First-principles data

When Y2Ni2Al (Immm, no. 71) is calculated with r2SCAN, the cell volume per atom is 18.7 Å3/atom.
When Ca16AuSi7O32 (Cm, no. 8) is calculated with r2SCAN, the cell volume per atom is 13.9 Å3/atom.
We ran r2SCAN on MnFe3Al4 (P4/mmm, no. 123) and found that its cell volume per atom is 13.1 Å3/atom.
When CaPbTe2 (R-3m, no. 166) is calculated with optB86b-vdW, the cell volume per atom is 33.4 Å3/atom.